Calculated properties

formula; symmetry; system; functional; remark; result
HfC; Fm-3m; Mn solute, chemical-potential range limited by precipitation of the pure elements or by vacancies forming spontaneously, without other compounds as competing phases; RPBE on r²SCAN geometries; "the same calculation in r2SCAN missed its lab check; this route is in doubt"; "activation energy for Hf-vacancy-mediated diffusion at equilibrium under Hf-rich conditions, referenced to the most stable site 10.85 eV; equilibrium Ea for Hf-vacancy-assisted diffusion from the ground-state site, C-rich 9.73 eV"
HfN; Fm-3m; Bi solute, chemical-potential range limited by precipitation of the pure elements or by vacancies forming spontaneously, without other compounds as competing phases; optB86b-vdW on r²SCAN geometries; the same calculation in r2SCAN missed its lab check; "activation energy for Hf-vacancy-mediated diffusion at equilibrium under Hf-rich conditions, referenced to the most stable site 5.98 eV; equilibrium Ea for N-vacancy-assisted diffusion from the ground-state site, Hf-rich 4.19 eV; equilibrium Ea for Hf-vacancy-assisted diffusion from the ground-state site, N-rich 4.32 eV; activation energy for N-vacancy-mediated diffusion at equilibrium under N-rich conditions, referenced to the most stable site 9.16 eV"